r2SCAN+U+rVV10 run on tetragonal Cu(NO3)2 (copper nitrate) (space group P4_12_12), (111) surface finished: surface energy = 0.12 J/m²
vdW-DF3-opt2 run on trigonal Al2Ti2Se4S3 (space group P-3m1), (0001) surface finished: surface energy = 0.15 J/m²